We ran transition-state theory on RPBE//r²SCAN+rVV10 on the reaction O-Si(OEt)3* + H2O2 → O-Si(OEt)2(OOH)* + EtOH (co-reactant's ligand exchange; following O-H* + Si(OEt)4 → O-Si(OEt)3* + EtOH; the grafted Si is bonded to one O of the surface) on SiO2(101) (α-cristobalite, 4.9 single silanols/nm²) (computational cell spanning 1.63 nm^2) (remark: r2SCAN+rVV10 missed its lab check on barriers; a lower path may exist; this method's largest rise lies between other states) and found that its log10 of the pseudo-first-order rate constant (s⁻¹) for reaction of a free site with the gas at 1 Torr and 100 °C is -14.6, its log10 of the pseudo-first-order rate constant (s⁻¹) for reaction of a free site with the gas at 1 Torr and 200 °C is -11.3, its log10 of the pseudo-first-order rate constant (s⁻¹) for reaction of a free site with the gas at 1 Torr and 300 °C is -9.1 and its log10 of the pseudo-first-order rate constant (s⁻¹) for reaction of a free site with the gas at 1 Torr and 400 °C is -7.6.
When the reaction AsH3(g) + H* → AsH2* + H2(g) (exchange with a surface group; the two bonds swap partners) at a surface Ge atom on H-covered Ge(001)-2×1 (2.56 nm² cell) is calculated with transition-state theory on r²SCAN+rVV10 (remark: not checked against measurements), the log10 of the gas-surface reaction rate in s⁻¹ per free site at a reactant gas pressure of 1 Torr and 300 °C is -11.5, the log10 of the gas-surface reaction rate in s⁻¹ per free site at a reactant gas pressure of 1 Torr and 400 °C is -9.3, the log10 of the gas-surface reaction rate in s⁻¹ per free site at a reactant gas pressure of 1 Torr and 500 °C is -7.7 and the log10(k/s⁻¹) from the adsorbed state at 300 °C is -3.4.